DFT results

We ran PBEsol on the (2 0 $\bar{1}$) face of Nd$_2$IrAg (P2$_1$/m, monoclinic) and found that its workfunction is 3.0 eV.

We ran r2SCAN on the (11$\bar{2}$0) face of Zn$_4$TeSe$_3$ (R3m, rhombohedral) and found that its surface energy is 0.3 J m-2.